At the PBEsol level, Pd₂SiGe (#26) (1/1 superlattice) shows a formation energy per atom of -0.55 eV atom⁻¹. At the LAK level, Sr₂ZrTiO₆ (#25) (remark: doubtful: it includes the strain energy of another functional's geometry) shows a formation energy per atom of -3.54 eV atom⁻¹. At the LDA level, Ag2PdSn (Pmn21) (remark: doubtful: it includes the strain energy of another functional's geometry) shows a formation energy per atom of -0.21 eV atom⁻¹. According to PBEsol, CdZnO₂ (#156) has a formation energy per atom of -1.21 eV atom⁻¹.